Within r2SCAN + harmonic transition-state theory, C interstitial migration in nickel disilicide (Fm-3m) (under 1 bar each of CH4 and H2, as if the solution stayed dilute and no compound formed) (remark: not checked against measurements) is found to have a log10 permeability in atoms/(m·s) at 100 °C of -38.6, a log10 permeability in atoms/(m·s) at 400 °C of -8.9 and a log10 permeability in atoms/(m·s) at 800 °C of 5.2. HI adsorbed on Ru(0001) precovered with 6.9 Cl per nm² (1.02 nm² cell) was studied in optB88-vdW//rev-vdW-DF2 (remark: the same calculation in rev-vdW-DF2 missed its lab check on clean surfaces; an adsorbed state may be short-lived), where its change in E_ads with respect to the pristine surface (positive = less strongly bound) equals 0.46 eV. Within RPBE, an fcc Cu bicrystal with substitutional Ru at its Σ5 (210)[001] symmetric tilt boundary (one Ru atom per 0.14 nm² of boundary, pulled along its normal at 0 K with the lateral lattice held, 30-site bicrystal 3.6 Å across at its narrowest with boundaries 12 Å apart) (remark: not checked against measurements) is found to have a gain in theoretical tensile strength over the clean boundary (negative if weakened) of 14.9 %. An O atom (bonded to 1 C at 1.24 Å and 1 Zn at 1.97 Å with an angle of 144°; bonded to the added C; 4.6 Å into the amorphous InGaZnO4 from the interface) at C on O's site with added F (charge +5; 4.4 Å into the amorphous InGaZnO4 from the interface) in a stack of a-SiO2/a-InGaZnO4 stack (model 2) was studied in r2SCAN ΔSCF on HSE06 geometries (remark: atoms' shifts narrowly missed their lab check; one small model of the interface; includes a wider rearrangement of the stack; an unsure alignment; atoms move off their sites), where its ΔBE(O 1s) vs. the interior mean of defect-free amorphous InGaZnO4 equals 2.54 eV. Within rev-vdW-DF2//r2SCAN+rVV10, the reaction Al* + 3 F* + 2 HBr(g) → Al vacancy + AlFBr2(g) + 2 HF(g) at a top Al atom (originally bonded to 6 F) on 6-coordinate surface site on α-AlF3(01-12) (1.92 nm² cell) (remark: r2SCAN+rVV10 missed its lab check on which materials etch) is found to have a ΔE_rxn per atom removed (overall reaction) of 5.30 eV. Within HSE06, Ag at the Si position in β-silicon carbide (3C polytype, charge 0, spin 3/2, about Td symmetry, nucleus: Si with 4 C at 1.85 to 1.89 Å, 3.12 Å from the atom with the most spin, mean of 12 alike) (remark: the isotropic part lacks core polarization) is found to have a ²⁹Si Fermi contact term of 6.02 MHz and an axial component b of the ²⁹Si hyperfine tensor (A∥ = a + 2b) of -0.22 MHz. Ti on Ga's site at the Ga core of the Lomer edge dislocation in GaAs (F-43m) (Burgers vector 1/2⟨110⟩, line along ⟨110⟩, glide plane (001), core structure: 5/7 ring, one defect per 16.0 Å of line) was studied in r2SCAN (remark: not checked against measurements; the crystal between the cell's cores is strongly sheared), where its Fermi level above the bulk VBM at which the defect in the bulk changes between charge states +1 and 0 equals 0.37 eV. Within DD-PBE0 on HSE06 geometries, C on O's site next to Ta on Zr's site in monoclinic ZrO2 (P21/c) (charge 0, spin 1/2, on the O site with 4 Zr at a mean 2.21 Å, about C1 symmetry, nucleus: Zr with 6 O at 2.04 to 2.29 Å and 1 C at 2.35 Å, 2.35 Å from the atom with the most spin) (remark: hardly checked against measurements for such a metal; this charge is never the stable one; the isotropic part is numerically unsure by about 3 MHz; the isotropic part lacks core polarization) is found to have an isotropic component of the ⁹¹Zr hyperfine tensor of -58.6 MHz. Al on Ga's site with added H near the interface of amorphous Al2O3 on β-Ga2O3(-201) (0.5 Å into the β-Ga2O3 from interface 1) was studied in HISS (remark: one site in one model; shallow levels aren't counted), where its stable charge across the gap of β-Ga2O3 equals 1 e. O interstitial migration in Nb4N3 (I4/mmm) (at rest O takes a site of N and pushes that atom out, at the highest saddle for diffusion within the (001) plane, O next to 6 Nb, host N displaced off the lattice sites) was studied in r2SCAN, where its q_Bader(O) equals -1.38 e and its oxygen atomic volume V from Bader partitioning equals 9.9 Å^3. The ligand transfer F* + SiH2Cl2 → Cl* + SiH2FCl, which hands Cl to a top Ga atom (originally bonded to 3 F and 2 O) on fluorinated β-Ga2O3(010) with 11.6×10¹⁴ F/cm² (1.37 nm² cell) was studied in ωB97M-V//r2SCAN+rVV10 (remark: not checked against measurements; the ligand ends on another atom; the surface is metastable, as it has a lower form), where its energy of reaction between the separated reactants and the separated products equals -0.82 eV and its product desorption energy equals 0.15 eV. The band of the symmetric C-H stretch of CH3 bonded to Al (one mode per cell) at the reacting site before the step O-AlMe(OiPr)* + H2O → O-Al(OH)(OiPr)* + CH4 (earlier: AlMe2(OiPr) monomer binds at O-H and loses Me as CH4) on a-InGaZnO4 terminated by OH at an areal density of 6.9 nm⁻² (1.2 nm² cell) was studied in r2SCAN+rVV10 (remark: such values missed their lab check in r2SCAN+rVV10; one small patch, and a learned potential made the glass), where its harmonic frequency ω equals 3003 cm^-1, its anharmonicity-corrected wavenumber (Morse model) equals 2875 cm^-1 and its harmonic frequency of the deuterated isotopologue (D replacing H) equals 2157 cm^-1. hydroxylated MgO(111) with 13.1 bridging OH/nm², plus 8.7 adsorbed HCl/nm² (0.92 nm² cell) was studied in r2SCAN+rVV10 (remark: a rebuilt layer, which a real surface needn't reach), where its mean atoms-in-molecules (AIM) charge by Bader partitioning for added H with O coordination number 1 equals 0.62 e and its average H–O bond length of added H bonded to 1 O equals 0.987 angstrom. Within r2SCAN on HSE06 geometries, a pair made of F at the O position and B at the Si position in hafnon (hafnium silicate) (charge +1, spin 1/2, about Cs symmetry, nucleus: Hf with 8 O at 2.04 to 2.38 Å, 2.38 Å from the atom with the most spin) is found to have a Voronoi spin population of the atom of -0.007 electrons. A Ga atom (bonded to 6 O; to 5 O without the defect; 3.27 Å from the defect) at an O vacancy holding one H (charge -1; as H on metal; the missing O was bonded to 3 Ga; nearest metals Ga at 1.9 Å, Ga at 2.1 Å, Ga at 2.2 Å, Ga at 3.2 Å and Ga at 3.3 Å) in non-crystalline In-Ga oxide of metal composition In:Ga = 1:5 was studied in LAK on r2SCAN geometries (remark: such values missed their lab check; a learned potential made the glass; metals trap two of the electrons, and in HSE06 such forms are almost never as stable as charge +1), where its C_Q (e²qQ/h) of ⁷¹Ga equals -14.7 MHz. N interstitial migration in niobium trialuminide (I4/mmm) (in the fastest direction, within the (001) plane) was studied in r2SCAN+rVV10 + harmonic transition-state theory on rescaled r2SCAN geometries and vibrations (remark: not checked against measurements), where its log₁₀[D(100 °C)/(m² s⁻¹)] equals -22.8, its log₁₀[D(400 °C)/(m² s⁻¹)] equals -15.3, its log₁₀[D(800 °C)/(m² s⁻¹)] equals -11.8, its Arrhenius activation energy Ea of diffusion at 400 °C equals 1.25 eV and its common logarithm of the diffusion frequency factor D₀ in m²/s at 400 °C equals -5.9. Within PBEsol ΔSCF on r2SCAN+rVV10 geometries, a surface O atom (bonded to 3 La, and to Hf of the adsorbate; 0.2 Å above the adsorbate-free surface's top heavy atom) beside intact adsorbed Hf(NMe2)4 on bare hexagonal La2O3(0001) surface (coverage 0.83 per nm²) (remark: its lab check passed, but had no case like this; a little less sure, as it converged slowly) is found to have an O 1s BE (vs. E_vac of the adsorbate-free surface, one-point calibration to experiment) of 533.97 eV. The reaction N2H4 → NHNH2* + H* (dissociative adsorption) on bare Al(111) (1.10 nm² cell) was studied in transition-state theory on RPBE//r2SCAN+rVV10 (remark: r2SCAN+rVV10 missed its lab check on barriers), where its log k (base 10, s⁻¹) referenced to the adsorbed state, T = 300 °C equals 3.7 and its log k (base 10, s⁻¹) referenced to the adsorbed state, T = 400 °C equals 4.9. the reaction CH3OH* → CH2OH* + H* on Mo(110) precovered with 1.8 CH2CHCHCH2 per nm² (1.12 nm² cell) was studied in RPBE//rev-vdW-DF2 (remark: the layer has a lower arrangement that the search missed), where its forward barrier Ea,fwd, referenced to the adsorbed reactant equals 0.95 eV, its reverse activation energy relative to the separately adsorbed products equals 1.35 eV and its ΔEa,app (covered − clean), with gas-phase reference states equals 0.27 eV. Within r2SCAN ΔSCF on r2SCAN+rVV10 geometries, a surface O atom (bonded to H and 2 Zn; accepting an H bond from O; 0.1 Å above the adsorbate-free surface's top heavy atom; one of 2 alike) beside intact adsorbed HfCp(NMe2)3 on (0001)-oriented wurtzite-phase ZnO, surface-hydroxylated to 5.6 bridging OH groups/nm² (coverage 0.92 per nm²) (remark: its lab check passed, but had no case like this; the slab has an unscreened polarization field; partly dissociated, with a bond stretched by over 18%; the slab's own field lowers the top's lines by roughly 0.2 eV against the substrate's; a bond of the surface opens) is found to have an O 1s core-level shift excluding final-state screening, relative to the same line of the substrate of 0.15 eV. Within HSE06 on r2SCAN+rVV10 geometries, R3c-LiNbO3, 180° wall on (11-20) (the Y wall, at -1% biaxial strain across the polar axis) (remark: not checked against measurements) is found to have an EDW of 180.5 mJ/m². Within r2SCAN, a single In interstitial in amorphous SiOₓ, x = 1.75 (charge +1, mean over cells' lowest sites) (remark: this method missed its lab check; the glass is a bond-switching model) is found to have a dNN of In of 2.81 angstrom. Within binary-encounter-Bethe (BEB) theory on G0W0 levels//ωB97X-D3(BJ), gaseous MoCp2(OH) (name: bis(cyclopentadienyl)(hydroxo)molybdenum) (remark: not checked against measurements) is found to have a maximum of the total ionization cross section σ_ion(E) for electron collisions of 34.0 Å² and an electron energy at which the ionization cross section peaks of 70 eV. Within RPBE//rev-vdW-DF2, splitting of chemisorbed CH3CHNCH3 into adsorbed CH3CNCH3 and a hydrogen adatom on Al-terminated NiAl(100) is found to have a forward barrier Ea,fwd, referenced to the adsorbed reactant of 0.44 eV and a transition-state energy referenced to the vapour-phase reactant of -0.96 eV. Within ωB97M-V/SMD//B3LYP-D4 with 12 explicit outer waters, the aqueous complexation reaction [Mn(H2O)6]³⁺ + SO4²⁻ = [Mn(SO4)(H2O)5]⁺ + H2O (ligand, in any protonation state: sulfate) (remark: this method missed its lab check; the method's mean absolute error on like measurements is 2.5 log units) is found to have a base-10 logarithm of the binding constant K at 25 °C of 8.8 and a standard molar Gibbs energy of reaction at 25 °C of -50.1 kJ/mol. Within PW6B95-D3(BJ)//ωB97X-D3(BJ), the gas-phase reaction of MoCl5 with Al(N(CH3)2)3 giving Mo(N(CH3)2)Cl4 and Al(N(CH3)2)2Cl by ligand exchange (remark: not checked against measurements) is found to have a transition-state enthalpy at 298 K relative to the separated reactants, doublet path, step 2 of 2 of -131.1 kJ/mol. Within harmonic transition-state theory on optB88-vdW//rev-vdW-DF2, the reaction HI* → H* + I* on Rh(111) precovered with 1.9 acac per nm² (1.57 nm² cell, acac: acetylacetonate) (remark: the same calculation in rev-vdW-DF2 missed its lab check on clean surfaces' barriers; any barrier to entering the layer is left out; the saddle is mainly another motion than the bond's breaking) is found to have a log10 of the reactive sticking probability at 300 °C, assuming no blocking by the layer of 0.0. *SiH3N(CH3)2 decomposition to *N(CH3)2 + *SiH3 over the Si-terminated (10-12) facet of TaSi2 already covered by 7.9 Cl adatoms per nm² (1.53 nm² cell) was studied in optB88-vdW//rev-vdW-DF2 (remark: the same calculation in rev-vdW-DF2 missed its lab check on clean surfaces' barriers; the surface itself rearranges; the layer rearranges into a higher form than its reference, and a lower one may exist; an adsorbed state may be short-lived; it may split as it lands; the layer has a lower arrangement that the search missed; may include a further rebuilding of the surface), where its forward barrier Ea,fwd, referenced to the adsorbed reactant equals 0.65 eV. Ti(NMe2)4 adsorbed on Ge(100)-(2×1), with one OH and one H on each dimer, and every OH on the same side of the row (coverage 0.78 per nm², intact) was studied in r2SCAN+rVV10 (remark: at best metastable, as a reacted form is lower in r2SCAN+rVV10), where its surface deformation energy equals 1.80 eV, its deformation energy of the adsorbate equals 1.19 eV, its interaction energy between the deformed adsorbate and the deformed surface equals -4.00 eV and its Ec^nl contribution to E_ads equals -0.79 eV. Within r2SCAN+rVV10, the reaction P-O + HCl → P-Cl + H-O of one molecule with one P-O bond in BPSG with an atomic ratio B:P:Si = 3:2:14 (modeled as Si28B6P4O75) (at one 1.56 Å bond picked as typical, with the attacked P bonded to 4 O, and the leaving O to 1 P and 1 Si at an angle of 138° to the bond, with the molecule beside it, before it reacts) (remark: the glass is a bond-switching model) is found to have a d(P–O) between the attacked and leaving atoms of 1.56 angstrom, a separation between the P under attack and the incoming molecule's Cl of 6.10 angstrom, a distance between the attacking molecule's chlorine and the transferring hydrogen of 1.29 angstrom and an interatomic distance between the departing O and the migrating H of 4.21 angstrom. Within PBEsol, an anatase TiO2 supercell of 16 formula units containing 2 W substituted for Ti and 1 Ti vacancy (lowest arrangement found, stress-free) (remark: the same calculation in r2SCAN+rVV10 missed its lab check; these methods wrongly put other TiO2 phases below rutile) is found to have an energy relative to rutile of -23.8 meV per formula unit. A C atom (bonded to 3 H and N; one of 8 alike) of intact adsorbed Hf(NMe2)4 on amorphous Si3N4 with 4.3 F and 4.3 NH per nm² (coverage 0.86 per nm²) was studied in r2SCAN ΔSCF on r2SCAN+rVV10 geometries (remark: its lab check passed, but had no case like this; one small patch, and a learned potential made the glass; the surface is metastable, as it has a lower form), where its C 1s BE (vs. E_vac of the adsorbate-free surface, one-point calibration to experiment) equals 290.81 eV.